Q: What does HISS give for a Ge dangling bond (backed by two Si and one Ge) with N in place of the Ge near the interface of SiO2 on relaxed Si0.5Ge0.5(001) (0.5 Å into the Si0.5Ge0.5 from interface 2) (remark: one site in one model; not checked against measurements)?
A: The passivation reaction energy (negative if exothermic) exchanging atoms with N2 molecules and Ge (Fermi level at mid-gap of Si0.5Ge0.5) is -0.70 eV.